DFT results

* NiAs-type NbS, W-for-Nb substitution, 1/24 substitution: GGA-PBEsol electronic DOS in a window of about ±0.4 eV centered on the Fermi energy 0.608 states/eV per atom
* Hf₃Cu₄Si₄ in C2/m, neutral H interstitial, 33-atom supercell: r2SCAN-L electronic DOS in a window of about ±0.4 eV centered on the Fermi energy 0.377 states/eV per atom
* Ta₂Mo₂S₇Te in P3m1: r2SCAN+D3(BJ) electronic DOS in a window of about ±0.4 eV centered on the Fermi energy 0.387 states/eV per atom
* Sn₅GeSi₆C₄ in Fmm2: r²SCAN electronic DOS in a window of about ±0.4 eV centered on the Fermi energy 0.172 states/eV per atom, mixing energy relative to Ge₃Si₃C₂ and Sn₃Si₃C₂ in the Pmm2 structure 32.08 meV atom⁻¹
* RuIr3 in C2/m: LDA electronic DOS in a window of about ±0.4 eV centered on the Fermi energy 0.921 states/eV per atom
* V₂Ru₃Ir₃ in Pm: r²SCAN electronic DOS in a window of about ±0.4 eV centered on the Fermi energy 0.920 states/eV per atom
* HfTi5Nb2N8 in I4/mmm, neutral Nb vacancy, 32-atom cell: N12 electronic DOS in a window of about ±0.4 eV centered on the Fermi energy 0.434 states/eV per atom
* WTi₂O₆ in C222: r2SCAN+D3(BJ)-ATM electronic DOS in a window of about ±0.4 eV centered on the Fermi energy 0.307 states/eV per atom, electron spin polarization in an energy window around E_F 40.29 %, maximum local spin moment 0.566 Bohr magnetons
* GaAl₃N₂As₂ in Pm: HISS+SOC electronic DOS in a window of about ±0.4 eV centered on the Fermi energy 0.003 states/eV per atom
* SrCaAg in P-1: MS-B86bl electronic DOS in a window of about ±0.4 eV centered on the Fermi energy 0.782 states/eV per atom
* TiSn2PtSe8 in P2/m: HSE electronic DOS in a window of about ±0.4 eV centered on the Fermi energy 0.130 states/eV per atom
* ScCoCuIn in F-43m, neutral Co-on-Sc antisite, 32-atom cell: GGA-PBEsol (remark: doubtful) electronic DOS in a window of about ±0.4 eV centered on the Fermi energy 0.725 states/eV per atom
* CsCl-type MnRh: r²SCAN electronic DOS in a window of about ±0.4 eV centered on the Fermi energy 0.715 states/eV per atom, electron spin polarization in an energy window around E_F 70.73 %, maximum local spin moment 3.572 Bohr magnetons [measured: MnRh (tetragonal CuAu (L1_0) type, P4/mmm): ordered moment 2.3 μB (for Mn, 77 K, neutron diffraction)]
* WMoC in P-3m1, neutral C-site vacancy, 24-atom supercell: r²SCAN electronic DOS in a window of about ±0.4 eV centered on the Fermi energy 0.452 states/eV per atom
* Ti3RuPd4 in P4/mmm, neutral Ti vacancy (14-fold site), 32-atom cell: r²SCAN electronic DOS in a window of about ±0.4 eV centered on the Fermi energy 0.548 states/eV per atom
* Sc5PS4 in Immm, neutral S vacancy (site 2 of 2), 30-atom cell: r²SCAN electronic DOS in a window of about ±0.4 eV centered on the Fermi energy 0.479 states/eV per atom
* Au5Sn in R32, Mo substituting for Sn, 1 in 4: r²SCAN electronic DOS in a window of about ±0.4 eV centered on the Fermi energy 0.411 states/eV per atom
* RuCu₃Zn₄ in P4/mmm, Ag-for-Zn substitution, 1/16 substitution: OFR2 electronic DOS in a window of about ±0.4 eV centered on the Fermi energy 0.358 states/eV per atom
* Hf₂Nb₂TiC₅ in R3m, neutral Nb-site vacancy (site 1 of 2), 40-atom supercell: rev-vdW-DF2 electronic DOS in a window of about ±0.4 eV centered on the Fermi energy 0.298 states/eV per atom
* NiAuIn4 in P4/mmm: HSE electronic DOS in a window of about ±0.4 eV centered on the Fermi energy 0.322 states/eV per atom
* LaMn₂GeSi in I4mm, Cr-for-Mn substitution, 1/10 substitution: r2SCAN+rVV10 electronic DOS in a window of about ±0.4 eV centered on the Fermi energy 0.526 states/eV per atom, electron spin polarization in an energy window around E_F -37.46 %, total magnetization of the cell 38.98 Bohr magnetons, maximum local spin moment 3.937 Bohr magnetons
* ZrCd in P4/nmm: HSE electronic DOS in a window of about ±0.4 eV centered on the Fermi energy 0.581 states/eV per atom
* In3Sn4 in I4/mmm, Ga substituting for In (next to 8 In and 4 Sn), 1 in 15: MS0 electronic DOS in a window of about ±0.4 eV centered on the Fermi energy 0.478 states/eV per atom
* Ta2Si in I4/mcm, Au substituting for Si, 1 in 8: vdW-DF electronic DOS in a window of about ±0.4 eV centered on the Fermi energy 0.605 states/eV per atom
* Sr₃PtSn₃ in P-1, neutral Sr-site vacancy (15-fold site), 28-atom supercell: optB88-vdW electronic DOS in a window of about ±0.4 eV centered on the Fermi energy 0.473 states/eV per atom
* La2Rh2In3 in C2/m, Ga substituting for In (next to 2 In, 6 La and 4 Rh), 16.7% Ga: r2SCAN+SOC electronic DOS in a window of about ±0.4 eV centered on the Fermi energy 0.606 states/eV per atom
* Hf4Ru7Si6 in Im-3m, neutral Hf vacancy, 34-atom cell: WC electronic DOS in a window of about ±0.4 eV centered on the Fermi energy 0.719 states/eV per atom
* perovskite SrFeO₃, Mg-for-Sr substitution, 1/7 substitution: GGA-PBEsol electronic DOS in a window of about ±0.4 eV centered on the Fermi energy 0.258 states/eV per atom, electron spin polarization in an energy window around E_F -33.30 %, total magnetization of the cell 23.22 Bohr magnetons, maximum local spin moment 2.641 Bohr magnetons
* CaRhIn₄ in Pmma, Sn-for-In substitution (next to 2 Ca, 8 In and 2 Rh), 1/16 substitution: r²SCAN electronic DOS in a window of about ±0.4 eV centered on the Fermi energy 0.221 states/eV per atom
* SrAuSbSe₃ in P2₁/m: HISS electronic DOS in a window of about ±0.4 eV centered on the Fermi energy 0.062 states/eV per atom
* PtPS in P213: HISS electronic DOS in a window of about ±0.4 eV centered on the Fermi energy 0.386 states/eV per atom
* D019 Mn3Ga in P63/mmc: LDA (remark: not the ground state) electronic DOS in a window of about ±0.4 eV centered on the Fermi energy 1.259 states/eV per atom, electron spin polarization in an energy window around E_F -4.43 %, maximum local spin moment 2.956 Bohr magnetons [measured: ordered moment 2.4 μB (D0_19, for Mn)]